First-principles data

calcium magnesium oxide Ca3MgO4 (Cmmm, no. 65) by DFT (r2SCAN) -> shear modulus G 83.7 GPa, Young's modulus 205 GPa, Poisson's coefficient ν 0.23, theoretical density 3.41 g/cc, bulk modulus 125 GPa, A^U 0.02
Mn2Pd9Sb (P4/mmm) by DFT (r2SCAN) -> shear modulus G 52.0 GPa, Young's modulus 141 GPa, Poisson's coefficient ν 0.36, theoretical density 10.8 g/cc, bulk modulus 162 GPa, A^U 1.0